Simulation summary

| formula | symmetry | case | theory | remark | result |
|---|---|---|---|---|---|
| ordered Sn0.25Si0.75 | P-6m2, No. 187 | - | PBEsol | - | atomic volume 23 A^3/atom |
| ordered MgTe0.5Se0.5 | P4/nmm, No. 129 | periodic 2/2 multilayer | PBEsol | - | Debye temperature (elastic) 326.3 K |
| BaSn2Te3 | P-3m1, No. 164 | - | PBEsol | - | hole eff. mass (directional harmonic avg.) 0.182 m_e; arithmetic mean of the Voigt and Reuss shear moduli 23.04 GPa; Young's modulus (Voigt–Reuss–Hill average) 58.15 GPa; C11 67.85 GPa; C12 17.65 GPa |
| TaNb3C3 | R3m | - | PBEsol | - | arithmetic mean of the Voigt and Reuss shear moduli 143.4 GPa; Young's modulus (Voigt–Reuss–Hill average) 367.1 GPa; C11 508.2 GPa; C12 160.3 GPa; C13 164.1 GPa; C33 505.1 GPa |
| AlTlSb2 | I-42d, No. 122 | - | LDA | without LO-TO splitting | highest optical phonon frequency at Γ 312 1/cm |
| ordered In0.75Ga0.25P0.75As0.25 | Amm2, No. 38 | +3% (001) biaxial strain | DD-r2SCANH | - | theoretical min. direct gap 0.978 eV |
| Ti2PtAgAl2 | P-6m2, No. 187 | - | SCAN+rVV10 | - | atomic volume 15 A^3/atom |
| Ti3Co2Ga | P4/mmm, No. 123 | - | HSE06 | - | lowest optical phonon frequency at Γ (imaginary shown as negative) 90.87 1/cm |